Computed values

When the recoil ejection of Al from the surface of pristine Al(110) after an uptake of 6.7 Cl atoms nm⁻² (kick along the outward normal to the Al atom, which has 7 Al-Al and 2 Al-Cl bonds to the surface and lies 2.08 Å below the highest atom, 0.90 nm² cell at 0 K, one trajectory after a recoil of 8.192 eV, the departing fragment being the kicked atoms with any ligands that hung on them, less any that have broken away) is calculated with r²SCAN molecular dynamics, the fragment rise at 143.04 fs is 3.58 Å, the fragment rise at 162.52 fs is 4.01 Å and the fragment rise at 188.38 fs is 4.59 Å. When Ge_Si–P_Si in β-Si3N4 (lowest-energy structure taken separately for each charge) is calculated with DFT-r2SCAN (remark: not checked against measurements), the Ω_rel for q = -1 with E_F at the valence-band maximum is 6.2 Å^3, the ΔV_rel (q = -1, E_F = E_C) is 3.9 Å^3, the formation energy shift per percent of tensile biaxial (001) strain, q = -1, at E_F = E_V is -267 meV/%, the dE_f/dε for uniaxial stress ∥ [100] (ε > 0 in tension, q = -1, E_F = E_VBM, min. over orientations) is -106 meV/% and the max. dE_f/dε over orientations (uniaxial stress ∥ [100], tensile ε > 0, q = -1, E_F = E_VBM) is -27 meV/%. When an O atom (of a hydroxyl; neighbours Ga at 1.87 Å (which has 5 O), In at 2.18 Å (6 O); H at 0.984 Å; 0.98 Å from the defect) at interstitial H (charge +1; as a hydroxyl; nearest metals Ga at 2.5 Å, Ga at 2.6 Å, In at 2.7 Å, Ga at 2.7 Å and In at 2.9 Å) in amorphous oxide of In and Ga in the atomic ratio 1:2 (1 eV broadening, energies calibrated against the measured ZnO peak) is calculated with r²SCAN with a full core hole (remark: not checked against measurements; a learned potential made the glass; includes a lasting rearrangement of the glass), the O K-edge absorption cross section at the 1st of 4 peaks is 0.75 Mb, the peak absorption cross section at the oxygen K edge (2nd peak out of 4) is 0.77 Mb, the maximum cross-section of the 3rd of 4 peaks in the O K-edge absorption spectrum is 1.26 Mb and the O K-edge NEXAFS peak height (absolute cross section, 4th of 4 peaks) is 0.69 Mb. We ran B3LYP-D4/C-PCM on the oxidation of the Si–Ge bond in Si(GeH3)3-GeH3 (a cluster model of SiGe) by aqueous H2O2 in the presence of HF (extra explicit H2O: 3, etchant: 1 M and preassociated, oxidation: single-step) (remark: this method missed its lab check; ωB97M-V's barriers for Ge and SiGe are far above those from measured etch rates) and found that its free energy rise between the two structures that determine the ωB97M-V barrier (25 °C) is 132.6 kJ/mol. When N on O's site in α-quartz GeO2 (P3121) (net spin 2 μB at charge +1 and 1 μB at charge 0) is calculated with HISS (remark: the same atoms are lower as another defect; such values missed their lab check), the relaxation energy in charge state +1, from the equilibrium geometry of charge state 0 is 1.57 eV, the electron–phonon coupling strength (Huang–Rhys factor) in charge state +1, from the geometry of charge state 0 is 54, the accepting-mode phonon energy ħΩ for charge state +1, along the +1/0 configuration coordinate is 25 meV, the relaxation energy in charge state 0, from the equilibrium geometry of charge state +1 is 1.82 eV, the electron–phonon coupling strength (Huang–Rhys factor) in charge state 0, from the geometry of charge state +1 is 57 and the accepting-mode phonon energy ħΩ for charge state 0, along the +1/0 configuration coordinate is 28 meV. When an SnS-type monolayer of SnSiSeTe (Si and Se above, Sn and Te below) (in a form with no polar shift, on its own relaxed lattice) is calculated with DFT-r2SCAN (remark: not checked against measurements; the gap closes away from the polar form, so it's sensitive to the k-mesh), the energy relative to the polar phase is 409.98 meV per 4-atom cell. We ran RPBE ΔSCF on r²SCAN+rVV10 geometries on a C atom (in C2H6In; bonded to 3 H and In; one of 2 alike) of the adsorbed product of the step InMe3 → InMe2* + Me* on Mo(110) slab with a p(2×1) array of O adatoms in threefold-coordinated hollows (½ monolayer) (adsorption density 0.89 nm⁻²) (remark: not checked against measurements; the product may have lower forms) and found that its E_B(C 1s) + Φ(adsorbate-free surface) − E_B(C 1s, C bonded to 3 H and In in gas-phase InMe3) is -0.24 eV. We ran DFT-PBEsol on intergranular diffusion of W in fcc Rh along the (321)[-111] symmetric tilt CSL boundary (Σ7) (remark: the same calculation in r2SCAN missed its lab check) and found that its segregation energy relative to the most stable site in bulk Rh (negative = favourable) is -0.03 eV. When W on Sn's site in Zn2SnO4 (P4122) is calculated with r²SCAN with HSE06 band edges + a polaron self-interaction correction (remark: such peaks were too low in GaN), the vertical emission energy for radiative hole capture by the +1 state is 1.48 eV. We ran HISS on B_Ga–Be_Ga in wurtzite GaN (spin-polarized, total moment 1 μB at charge state 0 and 0 μB at charge state -1) (remark: the pair isn't bound at some charges; this method missed its lab check) and found that its acceptor level (0/-) above E_v is 1.44 eV and its acceptor level (0/-) below E_c is 2.62 eV. We ran DFT-r2SCAN on V substituting for Si at the C-core basal-plane 90° Shockley partial in SiC (P6_3mc, #186) (4H polytype, Burgers vector 1/3⟨1-100⟩, line along ⟨11-20⟩, glide plane (0001), core structure: glide set, with the single-period reconstruction, one defect per 12.3 Å of line) (remark: this method missed its lab check in Si) and found that its segregation energy to the dislocation with E_F at VBM + 0.51 eV, sign chosen so that positive means attraction is 1.15 eV and its segregation energy to the dislocation with E_F at VBM + 2.07 eV, sign chosen so that positive means attraction is 1.14 eV. We ran DD-RSH-CAM on a Zr_Al center in ordered In0.25Al0.75As (P-43m, #215) (alloy with an ordered atomic arrangement) (remark: a lower state may be missing; a charge may not be stable; a further charge may be stable; this method missed its lab check) and found that its lower limit of the stable charge states is -1 e. We ran RPBE ΔSCF on r²SCAN+rVV10 geometries on a surface Ru atom (bonded to 2 H and 9 Ru; level with the adsorbate-free surface's top heavy atom; one of 3 alike) beside reacted Hf(NEt2)4 (turned into C16H41HfN4 (with H from the slab, with no bond to the surface)) on Ru(0001)-(1×1)-H with H in all fcc hollows (adsorption density 0.63 nm⁻²) (remark: its lab check passed, but had no case like this; other products may be lower) and found that its Ru 3d5/2 core-level binding energy (CLBE, Fermi-level reference, aligned to one measured peak) is 279.73 eV and its ruthenium 3d5/2 core-electron binding energy shift (ΔCEBE) from the same level in the substrate is -0.27 eV. We ran PBEsol on HSE06 geometries on a Zr_Hf center in o-HfO2 (Pca2_1, #29) (charge -1, spin 1/2, about C1 symmetry, nucleus: Zr with 7 O at 2.10 to 2.29 Å, part of the defect and with the most spin) (remark: hardly checked against measurements for such a metal; much of the isotropic part may be the PAW potential's error; the isotropic part is numerically unsure by about 3 MHz; the electron may be partly the host's own; the orbital term is left out, and may be large; the isotropic part lacks core polarization) and found that its ⁹¹Zr Fermi contact term A_iso is 48.6 MHz. We ran DFT-r2SCAN on a Zn atom (bonded to 4 O; 2.34 Å from the defect) at interstitial H (charge +1; as a hydroxyl; nearest metals Zn at 2.3 Å, Zn at 2.5 Å, In at 2.8 Å, In at 2.8 Å and In at 3.0 Å) in amorphous oxide of In and Zn in the atomic ratio 1:3 (remark: not checked against measurements; a learned potential made the glass; includes a lasting rearrangement of the glass; without the cell's charged background, about 0.2 eV higher per unit of positive charge; with the core hole its sign may differ) and found that its Zn 1s binding energy shift in the initial-state approximation, relative to the Zn mean in the pristine film is -0.14 eV and its defect-induced initial-state shift in the Zn 1s binding energy of the same atom is 0.11 eV. When a parallel bilayer of GaS in AbbA BccB stacking (under a vertical pressure of 4 GPa, sites lettered from the bottom, anions in capitals) is calculated with optB86b-vdW (remark: not checked against measurements), the calculated E_gap is 1.81 eV. When a Ga atom (bonded to 4 O; 3.42 Å from the defect) at interstitial H (charge -1; as a hydroxyl; nearest metals Ga at 2.4 Å, Ga at 2.7 Å, Ga at 2.7 Å, Zn at 2.7 Å and Zn at 2.7 Å) in In-Ga-Zn oxide (amorphous, 1:3:2 metal atomic ratio) is calculated with HSE06 on r²SCAN geometries (remark: such values missed their lab check; a learned potential made the glass; metals trap two of the electrons, and in HSE06 such forms are almost never as stable as charge +1; includes a lasting rearrangement of the glass; the sign means little, as η is near 1), the quadrupole interaction constant C_Q of the ⁷¹Ga nucleus is -9.2 MHz. We ran rev-vdW-DF2//r²SCAN+rVV10 on the removal of one surface atom as GeO(g) on initially bare Si0.5Ge0.5(100), with buckled dimers (p(2×2)), after adsorbing 1.6 O per nm² (1.23 nm² cell) (remark: not checked against measurements; a rebuilt layer, which a real surface needn't reach; an upper bound; one random arrangement of the alloy) and found that its lowest removal energy found among the sites, with any ligands supplied by the surface is 4.23 eV. We ran r²SCAN on r²SCAN+rVV10 geometries on a surface Zr atom (bonded to 6 O, and to F of the adsorbate; 1.3 Å below the adsorbate-free surface's top heavy atom) beside reacted SiMe3F (split into C3H9Si (on O) and F (on Zr)) on bare monoclinic ZrO2(-111) (coverage 0.75 per nm²) (remark: other products may be lower) and found that its ground-state partial charge on Zr from Bader analysis is 2.67 e and its Bader charge on core-ionised Zr, counting the hole's positive charge is 2.73 e. When decohesion at a (100) layer of tungsten atoms substituting for titanium in TiN (Fm-3m, #225) (2.79 W/nm² (1 per 4 in-plane primitive cells), charge-neutral cell, cleaved between planes 2.12 Å apart, Ti and N in the outermost layer of both faces) is calculated with r²SCAN+rVV10 on r²SCAN geometries (remark: not checked against measurements), the change in relaxed cleavage energy per tungsten atom (energy of segregation from the crystal to the cleaved surface, negative means embrittlement) is -0.12 eV, the change in relaxed work of separation ΔW_sep/W_sep,0 relative to the pure crystal is -1.5 % and the relaxed cleavage energy (sum over both faces) is 3.52 J m⁻². We ran r²SCAN+rVV10 on rev-vdW-DF2 geometries on an ordered monolayer of C6H6O (R-OH → RO* + H*, R = phenyl, H* on a surface anion) on bare α-Al2O3(1-102) (remark: not checked against measurements; a small difference, which magnifies errors) and found that its differential reaction energy per molecule from 2.74 to 4.11 molecules/nm² (negative = favorable) is -2.1 eV. When the 17 O atoms (those within 4 Å of the defect) at an O vacancy holding two H (charge 0; as two H on metals; the missing O was bonded to 2 In and 1 Ga; nearest metals In at 1.8 Å, In at 2.1 Å, Ga at 2.9 Å, In at 3.2 Å and In at 3.5 Å) in In-Ga-Zn oxide (amorphous, 10:1:1 metal atomic ratio) is calculated with DFT-r2SCAN (remark: not checked against measurements; a learned potential made the glass), the mean O 1s binding energy shift in the initial-state approximation, relative to the same atoms without the defect is 0.00 eV. We ran r²SCAN+rVV10//rev-vdW-DF2 on the reaction cyclo[CCCCHCH]* → CCHCHCC* on Al-terminated D023-ZrAl3(110) (remark: not checked against measurements) and found that its reaction energy at infinite separation of the adsorbed species is 0.16 eV. When Ru atom occupying the B lattice site of a freestanding h-BN single layer is calculated with r²SCAN+rVV10 (remark: the conduction band edge is a weakly bound state; such values missed their lab check), the donor level (+/0) below E_c is 4.98 eV and the acceptor level (0/-) below E_c is 1.63 eV.